Ba2 Pd1 Pt1 Te2 in Pc was studied in PBEsol, where its average bond length from Pd to its 3 closest atoms equals 2.660 Å and its average bond length from Pt to its 3 closest atoms equals 2.664 Å.